First-principles data

| crystal | space group | system | functional | remark | result |
|---|---|---|---|---|---|
| SnPbSr₂O₆ | P2₁/c, No. 14 | V_Sn×, 40-atom host supercell | hybrid DFT (HSE06) | - | computed widest DOS gap near the Fermi level EF 0.759 eV; computed energy gap between occupied and unoccupied states 0.511 eV; cell spin magnetic moment 4 Bohr magnetons; max. atomic spin moment ms 0.622 Bohr magnetons |
| GaSe | P-6m2, No. 187 | Na_Ga (site 1 of 2), 1 in every 16 substituted | rVV10 | - | substitution energy E_sub 0.52 eV |
| two-layer pseudowollastonite (CaSiO₃) | C2/c, No. 15 | Y_Ca (site 2 of 2), 1 in every 6 substituted | r2SCAN+D3(BJ)-ATM | - | computed widest DOS gap near the Fermi level EF 5.327 eV; computed energy gap between occupied and unoccupied states 0.000 eV |
| Sn₂ZrSSe₅ | Cm, No. 8 | - | r2SCAN+D3(BJ) | - | formation enthalpy -0.81 eV/atom |
| MoTi₄Zr₂N₇(1 0 0) slab | C2/m, No. 12 | 9.6 Å thick | DFT (r2SCAN) | doubtful: it includes the strain energy of another functional's geometry | surface energy 2.15 J/m² |
| orthorhombic AgCNS | - | Bi_S, 1 in every 8 substituted | PET-OMat-S (machine-learned potential) | - | substitution energy E_sub 2.02 eV |
| AgNCO | P2₁/m, No. 11 | C_N×, 32-atom host supercell | vdW-DF-cx | - | cell spin magnetic moment 1 Bohr magnetons; max. atomic spin moment ms 0.384 Bohr magnetons |
| BiAuAs | P2₁3, No. 198 | Au_Bi×, supercell size: 24 atoms, reference: pure elements | hybrid DFT (HSE06) | doubtful: it includes the strain energy of another functional's geometry | E_f 1.01 eV |
| K₂TeBr₄I₂ | I4/m, No. 87 | I_Te×, supercell size: 36 atoms, reference: pure elements | DFT (PBEsol) | - | E_f 2.21 eV |
| CuAu₂Ta | P4/mmm, No. 123 | Au_Ta×, 32-atom host supercell | BEEF-vdW | - | average DOS within approximately ±0.4 eV of the Fermi level 0.552 states/eV per atom |
| Al₄Rh₅Zr | - | (101) surface slab, ca. 9 Å thick, in the ordered crystal's own setting, outermost Al sites occupied by Ga | hybrid DFT (HSE06) | - | work function Φ 3.71 eV |
| ZrCaP(1 0 0) slab | P4/nmm, No. 129 | 18.5 Å thick | DFT-LDA | - | average DOS within approximately ±0.2 eV of the Fermi level 0.561 states/eV per atom |